First-principles data

[r2SCAN with a full core hole] glassy InGaZnO4, O atom (neighbours Ga at 1.90 Å (which has 5 O), Ga at 1.91 Å (5 O), In at 2.16 Å (6 O), In at 2.26 Å (6 O)), melt-quench model no. 8, without defects, 1 eV smearing, energy calibration from the experimental ZnO peak position (remark: such values missed their lab check; a learned potential made the glass): rising-edge energy at 0.25 Mb in the O K-edge absorption spectrum = 532.44 eV, O K-edge XAS centroid (528–548 eV) = 539.15 eV, E_peak (O K-edge XAS, peak 1 of 2) = 534.3 eV, O K-edge XAS peak position (peak 2 of 2) = 540.7 eV